DFT (r2SCAN) gives Hf4TiZn3 in P4/mmm an electronic DOS at the Fermi energy of 0.66 per eV per atom. DFT (r2SCAN) predicts that cubic MnIrZn2 in No. 225 has an electronic DOS at the Fermi energy of 0.25 per eV per atom. DFT (r2SCAN) predicts that monoclinic LaPd2Al8 in No. 12 has an electronic DOS at the Fermi energy of 0.18 per eV per atom. r2SCAN+rVV10 predicts that monoclinic LiCl2F8 in No. 15 has an electronic DOS at the Fermi energy of 0.25 per eV per atom. DFT (r2SCAN) gives rhombohedral Ca2Co17 in No. 166 an electronic DOS at the Fermi energy of 0.71 per eV per atom. DFT (r2SCAN) predicts that L12 YbPd3 has an electronic DOS at the Fermi energy of 1.72 per eV per atom. DFT (r2SCAN) gives MgTa3Fe8 in P3m1 an electronic DOS at the Fermi energy of 0.70 per eV per atom. DFT (r2SCAN) predicts that tetragonal Fe4CuZn4 in No. 139 has an electronic DOS at the Fermi energy of 0.43 per eV per atom.